We ran r2SCAN+D3(BJ)-ATM on orthorhombic MoB (uniaxially strained by +1.6% along [010], zero transverse strain) (remark: doubtful: the k-mesh, or the interpolation on it, may be too coarse) and found that its density of states within about 0.2 eV of the Fermi level is 0.445 states/eV per atom and its mean Fermi velocity is 5.892 10⁵ m/s. We ran mBEEF on Bi8Te3 (R-3m) and found that its volume is 34.5 Å³/atom. We ran r2SCAN meta-GGA on a 2D form of ScSbSe₃ (+0.8% in-plane biaxial strain) (remark: doubtful) and found that its electron affinity is 5.22 eV. When Ca₃CoC₄ (C2/m) is calculated with PBEsol+SOC, the density of states within about 0.2 eV of the Fermi level is 0.317 states/eV per atom.